Simulation summary

Compound; Symmetry; System; Theory; Result
BaTa2O6; Pbam; carriers: electrons; HSE06 without spin-orbit coupling, over all directions; mean electron mass 1.52 m_e
IrLiGe₄; I4/mcm; -; r2SCAN+rVV10; net moment 0.00 μB/atom
zuktamrurite (iron diphosphide); -; (001) face, no spin; r2SCAN meta-GGA; surface energy 2.00 J/m2
Y2TeSe2; Immm; -; r2SCAN+rVV10; net moment 0.00 μB/atom
InLa₃Te₆ (100); Pnnm; -; r2SCAN meta-GGA; surface energy 0.49 J/m2
SnZr₃O₇; P2₁; -; QSGW with the vertex; "band gap by QSGW with the vertex 5.16 eV; least direct gap by QSGW with the vertex 5.27 eV"
CuAl2-type dichromium boride (211); -; -; the study of adsorption in HSE06+D4 (starting from r2SCAN's structures); "adsorption energy of H by HSE06+D4 -1.28 eV; adsorption energy of N by HSE06+D4 -2.40 eV; adsorption energy of H less that of N by HSE06+D4 1.12 eV"
Zn₄TeSe₂S; I4̄2m; -; HSE06 hybrid DFT; net moment 0.00 μB/atom
Lu₂SI₂; R3̄m; -; r2SCAN meta-GGA; energy of formation -1.67 eV/atom
monoclinic lanthanum tantalate; -; interstitial S atom (Sᵢ); r2SCAN, against HSE06's band edges; "defect's donor level, below the conduction-band bottom 2.29 eV; defect's acceptor level, above the valence-band top 3.20 eV; defect's deepest level, from the nearer band edge 2.29 eV"
Ba16Al31AsO64; P1; -; r2SCAN meta-GGA; net moment 0.00 μB/atom
Bi2MgSnO6; R3; -; r2SCAN meta-GGA; computed band gap 3.54 eV